Simulation summary

Formula	Space group	Case	Theory	Remark	Result
Ag2CdGeS2Se2	Fmm2	-	DFT-PBEsol	-	lowest zone-center optical phonon frequency (negative if imaginary) 27.73 cm-1
orthorhombic GaScBi2 intermetallic	Ama2	on the lattice of GaAlBi2	DFT-PBEsol	-	avg. NN distance rNN 2.765 angstrom; average Sc-site bond length (4 nearest neighbors) 2.842 angstrom
orthorhombic fluorine	Fmmm	at 4 GPa	TASK	doubtful	direction-averaged hole mass mh (harmonic mean) 3.115 m₀
hexagonal calcium palladium arsenide (CaPdAs)	P-6m2	-	DFT (LDA)	-	density of states within about 0.2 eV of the Fermi energy 0.416 states/eV per atom; avg. Fermi velocity vF 6.418 10⁵ m/s
WIr2Co	Ama2	-	PBEsol+DMFT	-	largest paramagnetic-state d-shell local moment at long times 0.326 μ_B; largest instantaneous d-electron local moment 1.504 μ_B; m*/m_band 1.339
monoclinic bismuth telluride	C2/m	at 1.5 GPa	rev-vdW-DF2	-	density of states within about 0.2 eV of the Fermi energy 0.079 states/eV per atom
orthorhombic NiRhCu3 intermetallic	Imm2	-	DFT-PBEsol	-	density of states within about 0.2 eV of the Fermi energy 0.998 states/eV per atom
tetragonal K2NaGeOF5	I4mm	-	QSGW	-	calculated direct band gap 8.685 eV